We ran r2SCAN+rVV10 on the band of the rock of CH3 bonded to Si (the lower in wavenumber of 2 such; 3 modes per cell) at the reacting site after the step O-H* + SiMe3(NC4H8) → O-SiMe2(NC4H8)* + CH4 on α-cristobalite SiO2(101) with a single-silanol density of 4.9 nm⁻² (1.6 nm² cell) (remark: such values missed their lab check in r2SCAN+rVV10; the product may have lower forms; less sure, as it couples to atoms that were held) and found that its ω_harm (intensity-weighted mean) is 710 cm-1 and its ν̃_harm with H replaced by ²H is 557 cm-1.